Calculated properties

compound; system; method; remark; a_iso(¹¹⁵In) [MHz]; principal value of A(¹¹⁵In) with the smallest magnitude [MHz]; A_mid(¹¹⁵In) (hyperfine principal value of intermediate magnitude) [MHz]; ¹¹⁵In hyperfine interaction along the principal axis of strongest coupling [MHz]
amorphous InGaZnO4 of low density (5.24 g/cm³); "In atom (neighbours O at 2.03, 2.16, 2.21 and 2.24 Å; nearest metal In at 3.03 Å; 2.46 Å from the defect) at an O vacancy (charge +1; the missing O was bonded to 2 In and 2 Zn; nearest metals In at 2.2 Å, Zn at 2.4 Å, In at 2.5 Å, Zn at 2.6 Å and Ga at 3.7 Å)"; HSE06 on r²SCAN geometries; "not checked against measurements; a learned potential made the glass; this method's Ga and In couplings were 30 to 70% too small in two measured radicals; the isotropic part lacks core polarization; this form is never the stable one in HSE06"; 1874; 1825; 1830; 1965